Computed values

When Na3Mo8N12 (space group C2/m) is calculated with r2SCAN, the max. atomic moment is 0.81 Bohr magnetons, the μ_0M_s is 0.00 T, the magnitude of the spin polarisation of the Fermi-level density of states is 0.00 % and the energy by which FM order is favored over the best competing order is -48 meV per magnetic atom.
We ran r2SCAN on MnN2Ti (space group P4/nmm) and found that its magnetic moment is 0.00 μ_B/atom.